{"compound": "β-Ga2O3", "space_group": "C2/m", "system": "interstitial C, net spin 1 μB at charge -1 and 0 μB at charge -2", "method": "HISS", "remark": "the host also self-traps holes; such values missed their lab check", "PL FWHM (0 K, hole capture, initial charge -2) [eV]": 0.57}
{"compound": "4H-silicon carbide", "system": "V_C-Cl_C, C_k–C_k site pair, M(q = +3) = 0 μ_B, M(q = +2) = 1 μ_B, with the q = +3 state metastable", "method": "hybrid DFT (HSE06)", "remark": "such values missed their lab check", "emission FWHM at 0 K for electron capture in charge state +3 [eV]": 0.40}
{"compound": "silicon-I", "system": "Mo_Si, μ_tot(q = 0) = 2 μB, μ_tot(q = -1) = 1 μB", "method": "hybrid DFT (HSE06)", "remark": "such values missed their lab check", "PL FWHM (0 K, hole capture, initial charge -1) [eV]": 0.11}
{"compound": "zinc-blende Si₀.₅Ge₀.₅", "system": "V_Si-C_Si, alloy with ordered site occupancy, spin-only moment 1 μ_B at charge state -1, 0 μ_B at charge state -2", "method": "HISS", "remark": "the spin is unsure; the same atoms are lower as another defect; a lower electronic state was found; such values missed their lab check", "PL FWHM (0 K, hole capture, initial charge -2) [eV]": 0.10}
{"compound": "monoclinic HfO2", "space_group": "P21/c", "system": "As on Hf's site, net spin 1 μB at charge -2 and 0 μB at charge -3", "method": "hybrid DFT (HSE06)", "remark": "one charge is never the lowest (negative U); the same atoms are lower as another defect; the host also self-traps holes; such values missed their lab check", "PL FWHM (0 K, hole capture, initial charge -3) [eV]": 0.50}
{"compound": "diamond (carbon)", "system": "F_C, μ_tot(q = -1) = 2 μB, μ_tot(q = -2) = 1 μB", "method": "hybrid DFT (HSE06)", "remark": "such values missed their lab check", "PL FWHM (0 K, hole capture, initial charge -2) [eV]": 0.18}
{"compound": "wurtzite gallium nitride", "system": "Hᵢ, μ_tot(q = 0) = 1 μB, μ_tot(q = -1) = 0 μB", "method": "HISS", "remark": "one charge is never the lowest (negative U); such values missed their lab check", "PL FWHM (0 K, hole capture, initial charge -1) [eV]": 0.48}
{"compound": "beta-Si3N4", "space_group": "P63/m", "system": "interstitial Ti, net spin 2 μB at charge 0 and 1 μB at charge -1, in a metastable form at charge 0", "method": "hybrid DFT (HSE06)", "remark": "one charge is never the lowest (negative U); such values missed their lab check", "emission FWHM at 0 K for electron capture in charge state 0 [eV]": 0.44, "PL FWHM (0 K, hole capture, initial charge -1) [eV]": 0.53}
{"compound": "zinc-blende gallium phosphide", "space_group": "F4̄3m", "system": "O_P, μ_tot(q = +1) = 0 μB, μ_tot(q = 0) = 1 μB", "method": "hybrid DFT (HSE06)", "remark": "this level is far from its measurements; such values missed their lab check", "emission FWHM at 0 K for electron capture in charge state +1 [eV]": 0.13, "PL FWHM (0 K, hole capture, initial charge 0) [eV]": 0.21}
{"compound": "corundum (alumina)", "system": "Irᵢ, μ_tot(q = +1) = 0 μB, μ_tot(q = 0) = 1 μB", "method": "DD-r2SCAN", "remark": "one charge is never the lowest (negative U); such values missed their lab check", "emission FWHM at 0 K for electron capture in charge state +1 [eV]": 0.69, "PL FWHM (0 K, hole capture, initial charge 0) [eV]": 0.67}
{"compound": "wurtzite aluminum nitride", "space_group": "P6₃mc", "system": "Ca_Al, μ_tot(q = 0) = 1 μB, μ_tot(q = -1) = 0 μB", "method": "DD-r2SCAN", "remark": "such values missed their lab check", "emission FWHM at 0 K for electron capture in charge state 0 [eV]": 0.57, "PL FWHM (0 K, hole capture, initial charge -1) [eV]": 0.51}
{"compound": "alpha-quartz silica", "space_group": "P3₂21", "system": "As_O, net spin moment: 1 μB for charge +2, 0 μB for charge +1, metastable defect configuration for charge +1", "method": "hybrid DFT (HSE06)", "remark": "it has rearranged away from the named sites; a lower state was found; such values missed their lab check", "emission FWHM at 0 K for electron capture in charge state +2 [eV]": 0.60, "PL FWHM (0 K, hole capture, initial charge +1) [eV]": 0.59}
{"compound": "m-zirconia", "system": "Ru_Zr, net spin moment: 1 μB for charge -3, 0 μB for charge -4, metastable defect configuration for charge -4", "method": "hybrid DFT (HSE06)", "remark": "one charge is never the lowest (negative U); it has rearranged away from the named sites; the host also self-traps holes; such values missed their lab check", "PL FWHM (0 K, hole capture, initial charge -4) [eV]": 0.45}
{"compound": "IGZO", "space_group": "P2/m", "system": "Cr_Ga, ordered-cation model, N↑ − N↓ equivalent to 1 μB at q = +2 and 2 μB at q = +1", "method": "HISS", "remark": "such values missed their lab check", "emission FWHM at 0 K for electron capture in charge state +2 [eV]": 0.57}
{"compound": "ordered Hf₀.₅Zr₀.₅O₂", "space_group": "Pc", "system": "Pt_Hf, net spin moment: 1 μB for charge -1, 0 μB for charge -2, metastable defect configuration for charge -1", "method": "hybrid DFT (HSE06)", "remark": "the host also self-traps holes; such values missed their lab check", "PL FWHM (0 K, hole capture, initial charge -2) [eV]": 0.47}